{"compound": "ordered Ba0.5Ca0.5TiO3", "space_group": "I-42m, #121", "system": "same cell size and shape as SrCaTi2O6", "method": "PBEsol", "average distance from each atom to its closest neighbor [Å]": 2.060, "mean distance d_avg of the 12 nearest atoms from the Ba site [Å]": 2.733}
{"compound": "GaBO2S", "space_group": "Ima2", "system": "+1.2% shear strain between [010] and [001]", "method": "PBEsol", "average distance from each atom to its closest neighbor [Å]": 1.668, "minimum distance from B to its nearest neighbors [Å]": 1.366, "longest B–neighbour distance in the first coordination sphere [Å]": 1.411}
{"compound": "VS2", "system": "sheet, -1.5% uniaxial strain in its plane, at right angles to a shortest lattice vector", "method": "PBEsol", "average distance from each atom to its closest neighbor [Å]": 2.323, "thickness excluding van der Waals radii [Å]": 2.974, "minimum distance from S to its nearest neighbors [Å]": 2.323, "longest S–neighbour distance in the first coordination sphere [Å]": 2.334, "in-plane strain perpendicular to the loading direction [%]": 0.432}
{"compound": "NiFePBr", "system": "two-dimensional (2D) nanosheet, εyy = +1.6%, other strain components zero, y in-plane and ⊥ shortest lattice vector", "method": "PBEsol", "average distance from each atom to its closest neighbor [Å]": 2.199, "thickness excluding van der Waals radii [Å]": 2.738, "minimum distance from Fe to its nearest neighbors [Å]": 2.147, "longest Fe–neighbour distance in the first coordination sphere [Å]": 2.576}
{"compound": "ordered Sn0.75Ge0.25S", "system": "two-dimensional (2D) nanosheet", "method": "PBE", "average distance from each atom to its closest neighbor [Å]": 2.631, "thickness excluding van der Waals radii [Å]": 2.430, "lattice constant a [Å]": 6.848, "mean distance d_avg of the 4 nearest atoms from the S site [Å]": 2.686}
{"compound": "Zr3Si3N8", "space_group": "P-6", "system": "on the lattice of Ge3Si3N8", "method": "PBE", "average distance from each atom to its closest neighbor [Å]": 1.786, "mean distance d_avg of the 4 nearest atoms from the Zr site [Å]": 2.033}
{"compound": "MoVS4", "system": "two-dimensional (2D) nanosheet, εyy = +2%, other strain components zero, y in-plane and ⊥ shortest lattice vector", "method": "PBEsol", "average distance from each atom to its closest neighbor [Å]": 2.356, "thickness excluding van der Waals radii [Å]": 3.030, "minimum distance from Mo to its nearest neighbors [Å]": 2.388, "longest Mo–neighbour distance in the first coordination sphere [Å]": 2.396}
{"compound": "ZrMoO5", "space_group": "Pm", "system": "+2% biaxial strain in the (010) plane, other dimensions held", "method": "PBEsol", "average distance from each atom to its closest neighbor [Å]": 1.886, "minimum distance from O to its nearest neighbors [Å]": 1.769, "longest O–neighbour distance in the first coordination sphere [Å]": 2.227}
{"compound": "strontium hafnate", "space_group": "P63/mmc, #194", "system": "same cell size and shape as SrTiO3", "method": "PBEsol", "average distance from each atom to its closest neighbor [Å]": 2.071, "mean distance d_avg of the 6 nearest atoms from the Hf site [Å]": 1.979}
{"compound": "GeAs2S2Te2", "space_group": "Imm2, #44", "system": "same cell size and shape as GeSb2S2Te2", "method": "PBE", "average distance from each atom to its closest neighbor [Å]": 2.443, "mean distance d_avg of the 6 nearest atoms from the As site [Å]": 2.944}
{"compound": "ordered Ge0.125Si0.875", "space_group": "R3m, #160", "system": "same cell size and shape as SnSi7", "method": "PBEsol", "average distance from each atom to its closest neighbor [Å]": 2.405, "mean distance d_avg of the 4 nearest atoms from the Ge site [Å]": 2.431}
{"compound": "pretulite (scandium phosphate)", "system": "+2% biaxial strain in (001), no Poisson relaxation", "method": "PBE", "average distance from each atom to its closest neighbor [Å]": 1.673, "minimum distance from Sc to its nearest neighbors [Å]": 2.250, "longest Sc–neighbour distance in the first coordination sphere [Å]": 2.265}
{"compound": "PdPtSn2", "space_group": "Pmn21, #31", "system": "sheared by +3% between the [010] and [100] axes", "method": "PBEsol", "average distance from each atom to its closest neighbor [Å]": 2.658, "minimum distance from Pd to its nearest neighbors [Å]": 2.653, "longest Pd–neighbour distance in the first coordination sphere [Å]": 3.159}
{"compound": "lithium chloride", "space_group": "P63mc, #186", "system": "-2.4% biaxial strain in (0001), no Poisson relaxation", "method": "PBEsol", "average distance from each atom to its closest neighbor [Å]": 2.315, "minimum distance from Li to its nearest neighbors [Å]": 2.315, "longest Li–neighbour distance in the first coordination sphere [Å]": 2.326}
{"compound": "K2PtH4", "space_group": "I4/mmm, #139", "system": "-2.4% [100] uniaxial strain, lateral dimensions fixed", "method": "PBEsol", "average distance from each atom to its closest neighbor [Å]": 1.974, "minimum distance from K to its nearest neighbors [Å]": 2.781, "longest K–neighbour distance in the first coordination sphere [Å]": 2.794}
{"compound": "TiSSe", "system": "sheet", "method": "r2SCAN", "average distance from each atom to its closest neighbor [Å]": 2.459, "thickness excluding van der Waals radii [Å]": 3.101, "lattice constant a [Å]": 3.487, "lattice constant b [Å]": 6.046, "mean distance d_avg of the 6 nearest atoms from the Ti site [Å]": 2.490}